First-principles data

Task: estimate the r²SCAN+rVV10 result for Rb2VBrCl6 (C2).
Answer: electron mass (along b) 8.4 m_e and electron mass (at 3° from a) 16 m_e